Calculated properties

| formula | case | method | remark | result |
|---|---|---|---|---|
| transition state of the gas-phase ligand exchange PtH(CH3)(cod) + SiH4 → PtH2(cod) + SiH3CH3 | singlet path, step 1 of 2; cod: 1,5-cyclooctadiene | ωB97X-D3(BJ) | - | magnitude of the imaginary frequency 94 cm-1; Pt-Si distance (additional bond between the two reactants) 2.75 Å; Pt-Si Mayer bond order (additional bond between the two reactants) 0.29; total Hirshfeld charge on the first reactant's atoms 0.05 e |
| Rh(111) (clean surface) | ordered monolayer of the carboxylic acid C12H24O2 (R-COOH → RCOO* + ½ H2, R = undecyl), 4.6 molecules per nm², 2 per cell | rev-vdW-DF2 | this kind of calculation missed its lab check | monolayer thickness (from the uncoated surface's top atom to the molecules', not counting H) 14.4 Å |
| Ge(111) with a single bromine atom chemisorbed on each first-layer germanium atom | etch step (*Ge)3GeBr + Br2(g) → (*Ge)2GeBr2 + *GeBr (Br2 breaking the Ge-Ge back bond), 1.25 nm² cell | r2SCAN+rVV10 | not checked against measurements; other bonds change too | reaction energy (from the separated reactants to the product) 0.44 eV |
| reaction Mo((CH3)3CN)2(HN(CH3)2)(NH)* → Mo((CH3)3CN)2(NH)* + HN(CH3)2* on Mo/N-terminated β-Mo2N(001) | - | RPBE//rev-vdW-DF2 | - | activation barrier from the adsorbed reactant 0.33 eV |
| (0001) surface of α-quartz SiO2 with 9.7 geminal silanols per nm², after 6.3 OH/nm² have been substituted by Cl | one impact of a neutral 50 eV Ar atom, incident along the normal, on a line that passes 1.52 Å from Cl 0.7 Å above the top and 1.33 Å from O 2.2 Å below the top, slab at 0 K, depths below the host's highest atom, negative above it | r2SCAN molecular dynamics | one trajectory, not a mean | distance from the projectile to its nearest atom (at 27 fs) 2.08 Å; distance from the projectile to its nearest atom (at 31.9 fs) 2.12 Å; distance from the projectile to its nearest atom (at 41.8 fs) 1.65 Å; distance from the projectile to its nearest atom (at 49.9 fs) 2.10 Å; distance from the projectile to its nearest atom (at 104.9 fs) 2.25 Å; distance from the projectile to its nearest atom (at 278.9 fs) 2.56 Å |
| atomic C coadsorbed with 10.7 preadsorbed F atoms per nm² on Mo(110) | 1.12 nm² cell | optB88-vdW//rev-vdW-DF2 | the same calculation in rev-vdW-DF2 missed its lab check on clean surfaces; the layer has a lower arrangement that the search missed | formation energy (against CH4(g) and H2(g)) 1.09 eV; change in adsorption energy from the clean surface (positive if weaker) 0.17 eV |
| an As vacancy near the interface of pseudomorphic In0.5Ga0.5P on GaAs(001) | 7.7 Å into the GaAs from interface 1, at a site bonded to 4 Ga | TASK | one site in one model; shallow levels aren't counted; the defect moves or rebonds away from this site | stable charge with the Fermi level at the VBM of GaAs 1 e; stable charge with the Fermi level at the CBM of GaAs -3 e |
| clean TiN(100) | Cl atom (bonded to W, and to Ti of the surface; one of 4 alike) of intact adsorbed WCl5, coverage 0.86 per nm² | RPBE ΔSCF on r2SCAN+rVV10 geometries | its lab check passed, but had no case like this | core-level Cl 2p3/2 binding energy (from the Fermi level, calibrated to one measured line) 199.10 eV |
| gas-phase ligand-exchange reaction AlH(CH3)2 + SiCl(CH3)3 → AlH(CH3)Cl + Si(CH3)4 | - | ωB97M-V//ωB97X-D3(BJ) | - | Eckart tunneling factor at the highest transition state (100 °C) 1; Eckart tunneling factor at the highest transition state (200 °C) 1; Eckart tunneling factor at the highest transition state (300 °C) 1; Eckart tunneling factor at the highest transition state (400 °C) 1 |
| gas-phase reaction Cu(mmp) → Cu + mmp | mmp: 1-methoxy-2-methyl-2-propoxo | CCSD(T)//PBE0-D3(BJ) | not checked against measurements; the program warned about an electronic state | bond dissociation enthalpy at 298 K 309.7 kJ/mol |
| gaseous WF5(NiPr2) | name: (diisopropylamido)pentafluorotungsten | ωB97M-V//ωB97X-D3(BJ) | - | change in the anion's energy on relaxing from the neutral's geometry -0.37 eV |
| aqueous cleavage of the Si-N bond of Si(NH2)(OH)2-NH2 (a cluster model of silicon nitride) by the HO2⁻ anion with its O-O bond intact | 3 further explicit waters, etchant at 1 mol/L, associative path | ωB97M-V/C-PCM//B3LYP-D4 | this method missed its lab check | Gibbs energy of the reactant complex relative to the separated reactants (25 °C) 15.6 kJ/mol; Gibbs energy of the first transition state relative to the separated reactants (Si-O forms, 25 °C) 30.4 kJ/mol; Gibbs energy of the first intermediate relative to the separated reactants (adduct, 25 °C) 14.8 kJ/mol; Gibbs energy of the second transition state relative to the separated reactants (2 H transfers, 25 °C) 31.0 kJ/mol; Gibbs energy of the second intermediate relative to the separated reactants (adduct, 25 °C) 4.6 kJ/mol; Gibbs energy of the third transition state relative to the separated reactants (Si-N breaks, 25 °C) 8.5 kJ/mol |
| aqueous reaction GeF3-OSi(OH)3 + HCl (Ge–O cleavage, Ge silicate cluster model) | 3 further explicit waters, etchant at 1 mol/L, its parts already together, associative path | LC-ωPBE-D3(BJ)/SMD//B3LYP-D4 | this method missed its lab check; in ωB97M-V/SMD it lies below a neighboring minimum, so is no barrier from that side | Gibbs energy of the third transition state relative to the separated reactants (H transfer, 25 °C) -31.1 kJ/mol; Gibbs energy of the fourth transition state relative to the separated reactants (H transfer, 25 °C) -20.2 kJ/mol |
| amorphous In-Ga-O with In:Ga = 2:1 | O atom (bonded to 3 In and 1 Ga; 3.82 Å from the defect) at an O vacancy (charge 0; the missing O was bonded to 3 In; nearest metals In at 1.7 Å, In at 2.0 Å, In at 2.2 Å, In at 3.2 Å and In at 3.3 Å) | LAK on r2SCAN geometries | such values missed their lab check; a learned potential made the glass | quadrupole coupling C_Q of ¹⁷O 1.78 MHz |
| bare Ru(0001) | C atom (bonded to H, 2 C and Mo; C-C 1.39 to 1.42 Å, C-Mo 2.40 Å; one of 5 alike) of intact adsorbed Mo(C6H6)2, coverage 0.99 per nm² | RPBE ΔSCF on r2SCAN+rVV10 geometries | its lab check passed, but had no case like this; partly dissociated, with a bond stretched by over 18%; at best metastable, as a reacted form is lower; a charge-transfer final state, so the main line may lie higher | core-level C 1s binding energy (from the Fermi level, calibrated to one measured line) 284.81 eV |
| the reaction SiHCl3* → SiCl3* + H* on Si-terminated C54-TiSi2(111) precovered with 5.9 I per nm² | 1.36 nm² cell | harmonic transition-state theory on optB88-vdW//rev-vdW-DF2 | the same calculation in rev-vdW-DF2 missed its lab check on clean surfaces' barriers; the layer has a lower arrangement that the search missed; the barrier may be too high, as the path starts above the reactants' lowest state; the surface itself rearranges; the layer rearranges into a higher form than its reference, and a lower one may exist; may be too fast, as any rise to the separated fragments isn't counted | log10 of the forward rate constant in s⁻¹ (200 °C) -5.5; log10 of the forward rate constant in s⁻¹ (300 °C) -2.6; log10 of the forward rate constant in s⁻¹ (400 °C) -0.6; log10 of the reaction probability per collision from the gas (300 °C, if the layer doesn't block it) -14.4 |
| Li/V co-doped rocksalt AlN with 8.33% Li and 8.33% V on the cation sites | stress-free, one quasi-random Al40Li4V4N48 cell | r2SCAN+rVV10 | - | effective coordination number of N 5.8; mean bond length of N 2.015 Å |
| an N dangling bond (backed by three Ga) with added F near the interface of Al2O3 on GaN(0001) | 1.2 Å into the GaN from interface 2, the N face, (000-1), of GaN against Al2O3 | HISS | one site in one model; the site was built around H, so may be tight; a lower structure may be missing; the passivant doesn't stay bonded at the defect; the defect moves or rebonds away from this site; its depth differs with its charge; not checked against measurements | passivation reaction energy (negative if exothermic) exchanging atoms with F2 molecules (Fermi level at mid-gap of GaN) -2.58 eV; passivation reaction energy (negative if exothermic) from HF, releasing 1/2 H2 (Fermi level at mid-gap of GaN) 0.46 eV |
| elementary step CH3CCC* → CH2CCC* + H* at the Co/Si-terminated (110) surface of CoSi2 | - | rev-vdW-DF2 | this method missed its lab check | activation barrier from the adsorbed reactant 0.66 eV |
| atomic oxygen on W(100) | 1.2 O atoms/nm², most stable site | rev-vdW-DF2 | - | height of O above the clean surface's top atoms 1.47 Å; distance from O to the nearest W 1.95 Å; Bader charge of O -1.02 e |
| hydroxylated α-Al2O3(0001), with 15.3 bridging OH per nm² | N atom (in a molecule with no bond to the surface; bonded to 2 C and Mo; one of 2 alike) of intact adsorbed Mo(NtBu)2(NMe2)2, coverage 0.73 per nm² | r2SCAN+rVV10 | - | bond length N-C 1.45 Å; bond length N-Mo 1.97 Å; height above the adsorbate-free surface's top heavy atom 3.3 Å |
| amorphous In-Zn-O with In:Zn = 2:1 | O atom (neighbours In at 2.11 Å (which has 5 O), In at 2.13 Å (5 O), In at 2.32 Å (5 O), In at 2.33 Å (6 O)), defect-free, quenched sample 3, 1 eV broadening, energy scale calibrated to ZnO's measured peak | r2SCAN with a full core hole | such values missed their lab check; a learned potential made the glass | onset of the O K-edge absorption (where the cross-section reaches 0.25 Mb) 531.58 eV; centroid of the O K-edge absorption (over 528 to 548 eV) 538.06 eV; peak energy of the O K-edge absorption (the only peak) 533.3 eV |
| aqueous [WOF3(OH)(H2O)]⁻ | distorted octahedral, doublet | ωB97M-V/SMD//B3LYP-D4 with no outer waters | - | intrinsic atomic orbital charge on W 2.00 e; mean intrinsic atomic orbital charge per F ligand -0.63 e; intrinsic atomic orbital charge on the water ligand 0.12 e; intrinsic atomic orbital charge on the oxo ligand -0.71 e; intrinsic atomic orbital charge on the hydroxide ligand -0.51 e; intrinsic atomic orbital charge on the most positive H 0.431 e |
| a single F adatom on bare GaAs(110) | - | transition-state theory on r2SCAN+rVV10 | this method missed its lab check on barriers; the prefactor is assumed, and may be tenfold off | rate per path of hopping in the easiest direction (25 °C) 0.011 s⁻¹; rate per path of hopping in the easiest direction (100 °C) 11 s⁻¹; rate per path of hopping in the easiest direction (250 °C) 28000 s⁻¹; rate per path of hopping in the easiest direction (400 °C) 2.2e+06 s⁻¹ |